Computed values

Calculations on Hf5TaVC3 (space group P3m1) with WC yield a density of states within about 0.2 eV of the Fermi energy of 0.647 states/eV per atom, a degree of spin polarisation around E_F of 4.67 % and a maximum spin magnetic moment on a single atom of 1.083 μ_B. With HISS, we obtain for Hf6SnBi2 (space group P-62m) (uniaxially strained by +3% along [0001]) a calculated E_gap of 0.0 eV. Calculations on Cd2SnS3 (space group C2/m) (ordered variant in Immm) with DFT-PBEsol yield a density of states within about 0.4 eV of the Fermi energy of 0.132 states/eV per atom. Calculations on BaCaAl4O8 (space group Pm) (biaxially strained by -0.75% in the (100) plane) with rigid-ion Morse (force field) yield an E_strain of 0.998 meV atom⁻¹ and a mean in-plane stress σ_∥ (positive = tensile) of -1.961 GPa. With v2-sregTM, we obtain for W3Au (space group Pm-3n) (uniaxially strained by -1.6% along [111]) (remark: doubtful) a density of states within about 0.2 eV of the Fermi energy of 0.611 states/eV per atom. Calculations on Sr3FeNb2O9 (space group P-3m1) with DFT-PBEsol yield a volume of 13 Å³/atom. With rev-vdW-DF2, we obtain for HfVSn2S8 (space group P3m1) (ε_biax = +1% in the (0001) plane, all other strains zero) a density of states within about 0.4 eV of the Fermi energy of 0.264 states/eV per atom, a degree of spin polarisation around E_F of 77.75 %, a maximum spin magnetic moment on a single atom of 1.207 μ_B, an E_strain of 1.960 meV atom⁻¹ and a mean in-plane stress σ_∥ (positive = tensile) of 1.485 GPa. With DFT-PBEsol, we obtain for BaSrAg2O8 (space group P1) an E_form of -1.1 eV per atom. Calculations on MnPtCu2 (space group P4/mmm) (at p = 5 GPa) with mTASK yield a net magnetic moment μ of 1.2 μB/atom. With MACE-MPA-0 (machine-learned potential), we obtain for Zn2PbAs3 (space group Cm) an E_form of 0.0 eV per atom. Calculations on V3HfCN3 (space group P4/mmm) (same cell size and shape as Ti3HfCN3) with DFT (r2SCAN) yield a mean nearest-neighbor separation of 2.167 Å and an average distance from the V site to its 6 nearest neighbors of 2.174 Å. With DFT-PBEsol, we obtain for ZnLa2C2 (space group I4/mmm) (same cell size and shape as MgLa2C2) a mean nearest-neighbor separation of 2.278 Å and an average distance from the Zn site to its 2 nearest neighbors of 2.005 Å.